First-principles data

| Crystal | Symmetry | System | Functional | Result | lab value |
|---|---|---|---|---|---|
| BaAl₂O₄ | C2 | uniaxial [001] strain of -1.2% | HSE06+BSE | BSE refractive index at 589 nm 1.795 | unstrained BaAl2O4 (P63): refractive index 1.683 (at 589 nm) |
| TiTaMo₄ | Cmmm | - | PET-MAD-S 1.6 (machine-learned potential) | lowest zone-center optical phonon frequency (negative if imaginary) 136.7 1/cm | - |